DFT results

We ran r2SCAN on an O atom (bonded to 1 Ga and 2 Zn at 1.84 to 1.91 Å) (the higher in coupling of 2 such) in a-InGaZnO$_4$ at a low density of 5.53 g/cm³ (defect-free quenched configuration #3) (remark: such values missed their lab check; a learned potential made the glass) and found that its NQCC C_Q for ¹⁷O is 5.06 MHz and its quadrupolar asymmetry parameter η$_Q$ is 0.42.
We ran r2SCAN on an O atom (bonded to 4 In at 2.12 to 2.38 Å) in a-In–Ga–Zn–O with cation ratio In:Ga:Zn = 3:1:1 (defect-free quenched configuration #3) (remark: such values missed their lab check; a learned potential made the glass) and found that its NQCC C_Q for ¹⁷O is 3.00 MHz and its quadrupolar asymmetry parameter η$_Q$ is 0.70.
We ran r2SCAN on an O atom (of a hydroxyl; neighbours Ga at 2.03 Å (which has 5 O), In at 2.30 Å (4 O); H at 0.980 Å; 0.98 Å from the defect) at interstitial H (charge -1; as a hydroxyl; nearest metals Ga at 2.4 Å, Ga at 2.7 Å, In at 2.7 Å, Ga at 2.8 Å and Ga at 3.1 Å) in amorphous In-Ga-Zn oxide (In:Ga:Zn = 2:1:1) (remark: such values missed their lab check; a learned potential made the glass; the structure isn't a minimum in HSE06; it may ionize in a larger cell; metals trap two of the electrons, and in HSE06 such forms are almost never as stable as charge +1; the sign means little, as η is near 1) and found that its NQCC C_Q for ¹⁷O is 5.34 MHz and its quadrupolar asymmetry parameter η$_Q$ is 0.94.
We ran LAK on r2SCAN geometries on an O atom (bonded to 2 In and 1 Ga; 2.64 Å from the defect) at an O vacancy holding two H (charge 0; as two H on metals; the missing O was bonded to 1 In and 3 Zn; nearest metals Zn at 1.8 Å, In at 2.1 Å, Zn at 2.1 Å, Zn at 2.6 Å and Zn at 3.5 Å) in a-In–Ga–Zn–O with cation ratio In:Ga:Zn = 1:1:2 (remark: such values missed their lab check; a learned potential made the glass; the sign means little, as η is near 1) and found that its NQCC C_Q for ¹⁷O is 5.08 MHz.
We ran r2SCAN on an O atom (bonded to 1 Ga and 3 Zn; 3.82 Å from the defect) at interstitial H (charge -1; as a hydroxyl; nearest metals Ga at 2.3 Å, Zn at 2.5 Å, Zn at 2.8 Å, Zn at 2.9 Å and Zn at 3.0 Å) in amorphous gallium zinc oxide with an atomic Ga:Zn ratio of 1:1 (remark: such values missed their lab check; a learned potential made the glass; metals trap two of the electrons, and in HSE06 such forms are almost never as stable as charge +1; includes a lasting rearrangement of the glass; the sign means little, as η is near 1) and found that its NQCC C_Q for ¹⁷O is -3.11 MHz and its quadrupolar asymmetry parameter η$_Q$ is 0.96.
When an O atom (bonded to 3 In at 2.13 to 2.18 Å) in amorphous In-Ga-Zn oxide (In:Ga:Zn = 3:1:2) (defect-free, quenched sample 2) is calculated with LAK on r2SCAN geometries (remark: such values missed their lab check; a learned potential made the glass), the NQCC C_Q for ¹⁷O is 5.49 MHz.
When an O atom (bonded to 3 In; 2.79 Å from the defect) at interstitial H (charge -1; as a hydroxyl; nearest metals In at 2.6 Å, In at 2.7 Å, In at 2.7 Å, In at 3.2 Å and In at 3.2 Å) in In$_2$O$_3$ with an amorphous structure is calculated with r2SCAN (remark: such values missed their lab check; a learned potential made the glass; it may ionize in a larger cell; metals trap two of the electrons, and in HSE06 such forms are almost never as stable as charge +1; includes a lasting rearrangement of the glass), the NQCC C_Q for ¹⁷O is 4.43 MHz and the quadrupolar asymmetry parameter η$_Q$ is 0.59.
We ran HSE06 on r2SCAN geometries on an O atom (bonded to 2 In and 2 Zn; 3.87 Å from the defect) at an O vacancy holding two H (charge 0; as two H on metals; the missing O was bonded to 1 In and 3 Zn; nearest metals Zn at 1.9 Å, Zn at 2.1 Å, Zn at 2.2 Å, In at 2.3 Å and Zn at 3.0 Å) in amorphous indium zinc oxide with an atomic In:Zn ratio of 1:3 (remark: such values missed their lab check; a learned potential made the glass) and found that its NQCC C_Q for ¹⁷O is 3.64 MHz.
We ran HSE06 on r2SCAN geometries on an O atom (bonded to 2 In and 1 Ga; 3.83 Å from the defect) at an O vacancy holding one H (charge +1; as H on metal; the missing O was bonded to 1 In, 1 Ga and 1 Zn; nearest metals Zn at 1.8 Å, In at 2.2 Å, Ga at 2.7 Å, Zn at 3.3 Å and Zn at 3.7 Å) in a-In–Ga–Zn–O with cation ratio In:Ga:Zn = 1:3:2 (remark: such values missed their lab check; a learned potential made the glass) and found that its NQCC C_Q for ¹⁷O is 4.00 MHz.
We ran LAK on r2SCAN geometries on an O atom (bonded to 4 Zn; 2.68 Å from the defect) at interstitial H (charge -1; as H on metal; nearest metals Zn at 1.6 Å, Zn at 1.8 Å, Zn at 1.9 Å, Zn at 3.3 Å and Zn at 3.4 Å) in amorphous gallium zinc oxide with an atomic Ga:Zn ratio of 1:5 (remark: such values missed their lab check; a learned potential made the glass; usually not the lowest form at this charge) and found that its NQCC C_Q for ¹⁷O is 1.61 MHz.
When an O atom (bonded to 3 In and 1 Ga; 3.92 Å from the defect) at interstitial H (charge -1; as a hydroxyl; nearest metals In at 2.5 Å, Zn at 2.6 Å, In at 2.7 Å, In at 2.7 Å and In at 3.0 Å) in a-In–Ga–Zn–O with cation ratio In:Ga:Zn = 4:1:1 is calculated with LAK on r2SCAN geometries (remark: such values missed their lab check; a learned potential made the glass; it may ionize in a larger cell; metals trap two of the electrons, and in HSE06 such forms are almost never as stable as charge +1; the sign means little, as η is near 1), the NQCC C_Q for ¹⁷O is -1.24 MHz.
We ran HSE06 on r2SCAN geometries on an O atom (neighbours Ga at 1.87 Å (which has 4 O), Ga at 1.91 Å (4 O), Zn at 2.03 Å (4 O), Zn at 2.24 Å (4 O); 2.66 Å from the defect) at an O vacancy holding one H (charge +1; as H on metal; the missing O was bonded to 2 Ga and 2 Zn; nearest metals Ga at 1.8 Å, Zn at 2.1 Å, Ga at 2.4 Å, Zn at 2.6 Å and Ga at 3.4 Å) in amorphous Ga-Zn oxide (Ga:Zn = 2:1) (remark: such values missed their lab check; a learned potential made the glass) and found that its NQCC C_Q for ¹⁷O is -3.08 MHz and its quadrupolar asymmetry parameter η$_Q$ is 0.82.